Computed values

With rVV10, we obtain for a free-standing 2D crystal of Bi2Sb2S3Se3 (space group Pmc2_1) (1 layer) a cleavage energy of 0.56 J/m². Calculations on NiTa8 (space group I4/mmm) with WC yield a calculated band gap of 0.00 eV. Calculations on a substitutional Zr impurity at the Hf site (Zr_Hf) in SnRhIrHf (space group I-4m2) (1 in 8) with HSE06 yield a substitution energy of -0.02 eV. With SCAN+rVV10, we obtain for the (11-20) facet of AgPdZr (space group P6_3/mmc) (9.4 Å film) a work function of 4.17 eV.